{"compound": "Cu6NiRh", "space_group": "P4/mmm, #123", "method": "r²SCAN", "density of states within about 0.4 eV of the Fermi energy [states/eV per atom]": 0.744}